Relaxed structures from a DFT study of Al on Ga's site next to Be on Ga's site in GaN (P63mc)

They can include metastable forms and reference structures, such as a clean host or a free molecule. Learned potentials proposed many of the starting structures, and made any amorphous part.

A periodic cell (AlBeGa76N78, net moment 1 μB), relaxed in HSE06:
156
Lattice="11.1438 -2.7574 5.1846 -1.592 -8.2721 10.3692 6.3679 -5.5148 -10.3692" pbc="T T T"
N 7.957 -6.438 -8.42
Ga 6.366 -7.357 -7.777
N 6.371 -7.35 -5.821
N 12.736 -7.353 -5.827
N 9.549 -7.35 -5.823
N 4.781 -4.596 -5.821
Ga 6.37 -9.187 -5.183
Ga 9.55 -9.186 -5.182
Ga 4.777 -6.434 -5.182
Ga 7.96 -6.425 -5.18
Ga 11.143 -6.434 -5.186
N 6.38 -9.163 -3.228
N 9.544 -9.162 -3.228
N 12.734 -9.189 -3.23
N 15.918 -9.193 -3.231
N 4.779 -6.431 -3.229
N 11.144 -6.435 -3.234
N 7.962 -6.3 -3.214
N 3.221 -3.685 -3.223
N 6.488 -3.746 -3.213
Be 7.962 -4.596 -3.037
Ga 4.787 -10.094 -2.596
Ga 7.963 -10.102 -2.596
Ga 11.135 -10.097 -2.595
Ga 14.326 -10.112 -2.592
Ga 15.919 -7.353 -2.593
Ga 6.401 -7.299 -2.605
Ga 9.522 -7.298 -2.605
Ga 12.731 -7.35 -2.591
Ga 4.846 -4.596 -2.594
N 6.369 -12.868 -0.641
N 4.775 -10.108 -0.641
N 7.961 -10.11 -0.64
N 11.145 -10.109 -0.639
N 14.328 -10.111 -0.638
N 6.371 -7.352 -0.643
N 12.738 -7.351 -0.634
N 3.191 -7.346 -0.636
N 9.55 -7.348 -0.642
N 4.814 -4.572 -0.625
N 11.138 -4.595 -0.642
N 3.185 -1.839 -0.639
N 7.921 -4.572 -0.363
Ga 7.963 -11.95 -0.007
Ga 14.326 -11.951 0
Ga 4.777 -11.947 -0.004
Ga 11.145 -11.949 -0.002
Ga 3.184 -9.188 0
Ga 6.366 -9.193 -0.006
Ga 9.554 -9.191 -0.005
Ga 12.737 -9.191 0.001
Ga 7.958 -6.478 0.015
Ga 4.784 -6.424 -0.001
Ga 11.145 -6.433 0
Ga 14.335 -6.436 0.006
Ga 3.19 -3.678 -0.005
Al 6.314 -3.645 0.018
Ga 1.594 -0.92 -0.003
N 4.773 -11.949 1.948
N 7.96 -11.949 1.947
N 6.36 -3.672 1.918
N 9.551 -14.706 1.952
N 11.144 -11.948 1.954
N 14.33 -11.946 1.955
N 3.174 -9.194 1.955
N 6.364 -9.193 1.952
N 9.552 -9.191 1.952
N 12.739 -9.192 1.955
N 1.585 -6.439 1.956
N 4.775 -6.435 1.956
N 7.963 -6.441 1.97
N 11.156 -6.436 1.956
N 3.181 -3.679 1.953
N 9.561 -3.672 1.968
Ga 6.367 -12.869 2.58
Ga 9.55 -12.866 2.591
Ga 12.737 -12.865 2.592
Ga 4.77 -10.114 2.592
Ga 7.958 -10.112 2.591
Ga 11.146 -10.11 2.592
Ga 14.336 -10.106 2.593
Ga 3.18 -7.356 2.593
Ga 6.362 -7.359 2.598
Ga 9.564 -7.357 2.6
Ga 12.758 -7.354 2.591
Ga 1.589 -4.599 2.593
Ga 4.773 -4.596 2.591
Ga 7.955 -4.59 2.585
Ga 11.155 -4.599 2.598
Ga 3.181 -1.838 2.591
Ga 6.368 -1.836 2.589
N 14.328 -15.623 4.547
N 6.368 -12.868 4.525
N 9.548 -12.866 4.547
N 12.734 -12.865 4.548
N 1.593 -10.113 4.548
N 4.777 -10.117 4.548
N 7.958 -10.114 4.548
N 11.144 -10.11 4.547
N 3.186 -7.357 4.549
N 12.743 -7.354 4.546
N 1.593 -4.596 4.548
N 4.776 -4.593 4.545
N 7.957 -4.594 4.541
N 11.144 -4.598 4.549
N 6.367 -7.355 4.55
N 9.555 -7.356 4.552
Ga 12.735 -14.704 5.185
Ga 4.785 -11.955 5.19
Ga 7.952 -11.954 5.189
Ga 11.138 -11.949 5.188
Ga 3.188 -9.198 5.189
Ga 6.366 -9.195 5.188
Ga 9.549 -9.198 5.19
Ga 12.737 -9.193 5.186
Ga 1.593 -6.435 5.185
Ga 4.775 -6.433 5.186
Ga 7.96 -6.434 5.183
Ga 11.148 -6.438 5.187
Ga 6.367 -3.675 5.186
Ga 9.551 -3.677 5.183
N 12.733 -14.707 7.139
N 11.112 -11.957 7.143
N 3.209 -9.216 7.145
N 6.364 -9.193 7.141
N 9.529 -9.216 7.143
N 1.6 -6.435 7.14
N 4.774 -6.426 7.139
N 7.957 -6.436 7.138
N 11.137 -6.442 7.141
N 7.844 -12.016 7.155
Ga 9.488 -12.87 7.764
Ga 12.718 -12.869 7.776
Ga 4.809 -10.17 7.775
Ga 7.926 -10.164 7.765
Ga 1.606 -10.116 7.775
Ga 11.132 -10.118 7.777
Ga 0.005 -7.353 7.773
Ga 3.194 -7.366 7.773
Ga 6.364 -7.357 7.776
Ga 9.542 -7.368 7.775
N 4.774 -10.154 9.744
N 7.961 -10.11 9.726
N 11.144 -10.111 9.732
N 3.189 -7.359 9.728
N 6.366 -7.361 9.732
N 9.553 -7.351 9.731
Ga 11.146 -11.951 10.364
Ga 7.998 -11.923 10.384
Ga 3.188 -9.195 10.363
Ga 6.362 -9.202 10.366
Ga 9.553 -9.187 10.364
N 11.152 -11.953 12.322
N 6.369 -9.191 12.322
N 9.558 -9.182 12.321
Ga 7.965 -10.098 12.965

A periodic cell (AlBeGa76N78, charge -1), relaxed in HSE06:
156
Lattice="11.1438 -2.7574 5.1846 -1.592 -8.2721 10.3692 6.3679 -5.5148 -10.3692" pbc="T T T"
N 7.957 -6.436 -8.424
Ga 6.371 -7.352 -7.769
N 12.736 -7.356 -5.838
N 6.377 -7.345 -5.815
N 9.543 -7.343 -5.817
N 4.789 -4.593 -5.817
Ga 6.372 -9.183 -5.182
Ga 9.552 -9.181 -5.186
Ga 4.781 -6.431 -5.178
Ga 11.142 -6.434 -5.186
Ga 7.96 -6.401 -5.128
N 6.376 -9.171 -3.228
N 9.548 -9.169 -3.231
N 12.737 -9.19 -3.233
N 15.921 -9.191 -3.233
N 4.776 -6.433 -3.227
N 11.147 -6.436 -3.234
N 7.96 -6.319 -3.187
N 3.211 -3.685 -3.223
N 6.467 -3.733 -3.194
Ga 4.785 -10.098 -2.596
Ga 7.964 -10.101 -2.597
Ga 11.136 -10.098 -2.595
Ga 14.328 -10.11 -2.594
Ga 15.925 -7.351 -2.586
Ga 6.405 -7.303 -2.597
Ga 9.518 -7.3 -2.599
Ga 12.731 -7.348 -2.592
Ga 4.845 -4.59 -2.589
Be 7.953 -4.59 -2.583
N 7.92 -4.572 -0.727
N 6.37 -12.869 -0.643
N 4.777 -10.108 -0.64
N 7.962 -10.112 -0.641
N 11.142 -10.108 -0.638
N 14.329 -10.111 -0.638
N 6.369 -7.353 -0.638
N 12.742 -7.352 -0.636
N 3.188 -7.348 -0.635
N 9.551 -7.346 -0.639
N 4.816 -4.575 -0.622
N 11.137 -4.596 -0.639
N 3.186 -1.839 -0.641
Al 6.4 -3.695 -0.051
Ga 9.505 -3.697 -0.051
Ga 7.964 -11.951 -0.005
Ga 14.327 -11.951 -0.001
Ga 4.776 -11.948 -0.007
Ga 11.142 -11.949 0
Ga 3.185 -9.189 0.001
Ga 6.372 -9.184 -0.003
Ga 9.547 -9.18 -0.004
Ga 12.737 -9.191 0
Ga 4.787 -6.424 -0.007
Ga 7.956 -6.381 -0.05
Ga 11.143 -6.432 -0.006
Ga 14.34 -6.437 0.007
Ga 3.205 -3.678 -0.005
Ga 1.593 -0.922 -0.007
N 7.96 -11.951 1.947
N 4.775 -11.95 1.945
N 7.962 -6.43 1.934
N 6.373 -3.68 1.88
N 9.551 -3.678 1.932
N 9.549 -14.706 1.954
N 11.141 -11.949 1.956
N 14.328 -11.947 1.955
N 3.179 -9.196 1.957
N 6.366 -9.196 1.955
N 9.549 -9.193 1.955
N 12.737 -9.193 1.955
N 1.588 -6.438 1.956
N 4.775 -6.436 1.952
N 11.154 -6.438 1.953
N 3.184 -3.675 1.954
Ga 6.367 -12.869 2.591
Ga 9.546 -12.868 2.601
Ga 12.735 -12.868 2.592
Ga 4.774 -10.117 2.6
Ga 7.958 -10.118 2.601
Ga 11.143 -10.109 2.593
Ga 14.337 -10.105 2.593
Ga 3.184 -7.355 2.592
Ga 6.375 -7.351 2.58
Ga 12.753 -7.352 2.591
Ga 9.55 -7.349 2.58
Ga 1.593 -4.596 2.591
Ga 4.789 -4.588 2.57
Ga 7.956 -4.592 2.566
Ga 11.14 -4.594 2.577
Ga 6.368 -1.852 2.569
Ga 3.178 -1.834 2.599
N 14.329 -15.626 4.536
N 6.368 -12.868 4.525
N 12.733 -12.865 4.548
N 1.591 -10.112 4.548
N 11.144 -10.11 4.548
N 3.187 -7.357 4.548
N 6.37 -7.354 4.54
N 9.554 -7.355 4.542
N 12.746 -7.352 4.548
N 1.594 -4.595 4.546
N 4.778 -4.59 4.533
N 7.958 -4.593 4.532
N 11.143 -4.597 4.538
N 9.54 -12.864 4.555
N 4.778 -10.122 4.553
N 7.957 -10.123 4.555
Ga 12.735 -14.709 5.178
Ga 4.805 -11.965 5.238
Ga 7.93 -11.966 5.242
Ga 11.133 -11.951 5.19
Ga 3.191 -9.201 5.19
Ga 6.366 -9.195 5.188
Ga 9.544 -9.198 5.187
Ga 12.737 -9.192 5.185
Ga 1.594 -6.435 5.183
Ga 4.779 -6.43 5.177
Ga 7.961 -6.433 5.177
Ga 11.147 -6.435 5.18
Ga 6.369 -3.675 5.18
Ga 9.552 -3.677 5.178
N 12.737 -14.709 7.136
N 11.122 -11.956 7.144
N 3.203 -9.208 7.145
N 6.364 -9.189 7.14
N 9.536 -9.206 7.141
N 1.599 -6.434 7.139
N 4.776 -6.426 7.134
N 7.959 -6.434 7.134
N 11.141 -6.437 7.138
N 7.859 -12.005 7.182
Ga 9.488 -12.865 7.771
Ga 12.721 -12.869 7.777
Ga 4.804 -10.171 7.779
Ga 7.932 -10.164 7.77
Ga 1.603 -10.116 7.773
Ga 11.133 -10.117 7.775
Ga 0.004 -7.353 7.771
Ga 3.194 -7.365 7.772
Ga 6.366 -7.358 7.773
Ga 9.546 -7.364 7.774
N 4.778 -10.154 9.746
N 7.96 -10.108 9.729
N 11.145 -10.111 9.731
N 3.189 -7.362 9.728
N 6.365 -7.356 9.731
N 9.555 -7.351 9.731
Ga 11.134 -11.953 10.363
Ga 3.195 -9.206 10.365
Ga 6.363 -9.204 10.36
Ga 9.547 -9.195 10.363
N 11.15 -11.951 12.321
N 6.368 -9.189 12.319
N 9.557 -9.185 12.321
Ga 7.962 -10.115 12.945
